DFT results

Q: What does DFT-r2SCAN give for MgCoRh2C in P4/mmm?
A: The states at the Fermi level per eV per atom of its element (Co 3d) is 0.73, the states at the Fermi level per eV per atom of its element (Rh 4d) is 0.45 and the states at the Fermi level per eV per atom of its element (C 2p) is 0.061.

Q: What does r2SCAN+rVV10 give for C₉H₇NO₄Zn in No. 15?
A: The mean Bader basin volume (N) is 11.7 Å³, the mean Bader basin volume (H) is 5.9 Å³, the mean Bader basin volume (Zn) is 9.6 Å³, the mean Bader basin volume (C) is 8.2 Å³ and the mean Bader basin volume (O) is 14.6 Å³.